[HSE06-D3(BJ)//r²SCAN+rVV10] α-cristobalite SiO2 (101) slab, OCH3 coverage 4.9 nm⁻², etch step (*O)3Si(OCH3) + H2O(g) → (*O)2Si(OCH3)(OH) + *OH (H2O breaking the Si-O back bond), 1.63 nm² surface cell: calculated E_g of the thin slab before reaction, surface states included = 6.95 eV, position of the slab's highest filled level prior to reaction, with the vacuum level set to zero = -7.59 eV, lowest unoccupied orbital energy of the initial slab on the absolute vacuum scale = -0.64 eV, calculated electronic band gap of the thin slab in the transition structure, with surface states included = 6.41 eV, calculated gap between the highest occupied and lowest unoccupied levels of the thin slab with adsorbed products, including surface states = 6.68 eV
[HSE06-D3(BJ)//r²SCAN+rVV10] Al2O3(0001) (α phase) with a fluorinated surface of 5.1 terminal and 5.1 bridging F per square nanometre, etch step *AlF2 + HCl(g) → *AlF2-Cl + H (on 1 O) (HCl splitting its H-Cl bond), 1.37 nm² surface cell: calculated E_g of the thin slab before reaction, surface states included = 7.61 eV, position of the slab's highest filled level prior to reaction, with the vacuum level set to zero = -11.19 eV, lowest unoccupied orbital energy of the initial slab on the absolute vacuum scale = -3.59 eV, calculated electronic band gap of the thin slab in the transition structure, with surface states included = 7.33 eV, calculated gap between the highest occupied and lowest unoccupied levels of the thin slab with adsorbed products, including surface states = 7.04 eV
[HSE06-D3(BJ)//r²SCAN+rVV10] Cl-Si(100) surface (2×1, 1 Cl on each dimer atom), etch step Cl(g) → Cl (on the site's own Si), with the surface's Ge-Si parted (the first reaction of Cl• near the Si-Si back bond of (*Ge)(*Si)SiCl2; once the site has reacted with 1 Cl2; Ge in place of one of the site's Si neighbours), 1.18 nm² surface cell (remark: includes the strain of a crowded layer; its k-points omit Γ, so the gap may be too wide): calculated E_g of the thin slab before reaction, surface states included = 1.93 eV, position of the slab's highest filled level prior to reaction, with the vacuum level set to zero = -6.42 eV, lowest unoccupied orbital energy of the initial slab on the absolute vacuum scale = -4.49 eV, calculated gap between the highest occupied and lowest unoccupied levels of the thin slab with adsorbed products, including surface states = 1.17 eV
[HSE06-D3(BJ)//r²SCAN+rVV10] β-Si3N4(0001) slab with 6.0 NH2 and 6.0 NH surface sites per nm², reaction N-H* + SiMe(OMe)3 → N-SiMe(OMe)2* + MeOH (first ligand exchange), 1.50 nm² supercell: calculated thin-slab E_g including surface states prior to reaction = 4.14 eV, ε_HOMO of the starting slab relative to the vacuum level = -4.87 eV, position of the initial slab's lowest empty electronic state relative to E_vac = -0.73 eV, calculated thin-slab band gap with surface states for the activated complex = 4.24 eV, calculated E_LUMO − E_HOMO of the thin slab after the step (surface states counted, any volatile product removed) = 4.13 eV, ε_HOMO of the product slab relative to the vacuum level after removal of any volatile product = -4.82 eV